First-principles data

At the r2SCAN meta-GGA level, Pt8Al [I4/mmm] shows an absorption cross section per unit volume of a small sphere in water from 400 to 700 nm of 14 μm²/μm³ and an absorption cross section per unit volume of a small sphere in water from 700 to 1350 nm of 2.9 μm²/μm³.
According to r2SCAN meta-GGA, ZrPd4Zn2Ga [P4/mmm] has an absorption cross section per unit volume of a small sphere in water from 400 to 700 nm of 15 μm²/μm³ and an absorption cross section per unit volume of a small sphere in water from 700 to 1350 nm of 7.8 μm²/μm³.
According to r2SCAN meta-GGA, TiNi3Zn2 [P4/mmm] has an absorption cross section per unit volume of a small sphere in water from 400 to 700 nm of 17 μm²/μm³ and an absorption cross section per unit volume of a small sphere in water from 700 to 1350 nm of 4.8 μm²/μm³.
At the r²SCAN+rVV10 level, SnAs [I4mm] shows an absorption cross section per unit volume of a small sphere in water from 400 to 700 nm of 7.2 μm²/μm³ and an absorption cross section per unit volume of a small sphere in water from 700 to 1350 nm of 4.1 μm²/μm³.